Simulation summary

r²SCAN run on Ag₅Li₃ (space group P4/mmm), P = 12 GPa finished: DOS within ~0.2 eV of E_F = 0.303 states/eV per atom
PBEsol run on Pd₁₅AgSn₄ (space group P4/mmm) finished: compression modulus = 178 GPa
HSE06 run on CdGe₄Se₅ (space group I4/mmm) (remark: doubtful: the k-points may have missed a band edge, or a crossing of bands) finished: calculated lowest direct bandgap = 0.616 eV
LAK run on Y₃AgPd₂Si₂Ge (space group Amm2), [100] axis strained uniaxially by +1% finished: DOS within ~0.2 eV of E_F = 0.531 states/eV per atom
r²SCAN run on SrAg₂Se₂ (space group C2/c), keeping the SrAg₂Te₂ lattice finished: CBM effective mass = 0.20 mₑ
mBJ run on PbNbNO₂ (space group P4/mmm), P = 3 GPa finished: calculated lowest direct bandgap = 0.369 eV
HSE06 run on Ag4Sn (space group C2/m), +3.6% biaxial strain in the (100) plane, other dimensions held finished: calculated electronic band gap = 0.00 eV
PET-OMat-S (machine-learned potential) run on RhCuAl₄ (space group C2/m) finished: shear modulus (VRH average) = 53.56 GPa, modulus of elasticity (Hill average) = 140.5 GPa, Poisson's ratio ν_H in the Hill approximation = 0.312, polycrystalline longitudinal elastic wave velocity v_l = 6.075 km s⁻¹, aggregate shear-wave velocity V_S = 3.176 km s⁻¹, Debye temperature (elastic) = 435.8 K
vdW-DF-C09 run on SbAlBr₆ (space group C2/m) finished: formation energy per atom = -1.14 eV atom⁻¹
SevenNet-l3i5 (machine-learned potential) run on Ca₂NdRuO₆ (space group Fm3̄m) (remark: without LO-TO splitting) finished: highest-frequency Γ mode without LO–TO splitting = 819 cm-1
MACE-MPA-0 (machine-learned potential) run on Sc4BiSe3 (space group Pmmm) finished: volume per atom = 22.3 Å3/atom
PBEsol run on CrTi₅MoN₇ (space group R3m) finished: volume per atom = 9.2 Å3/atom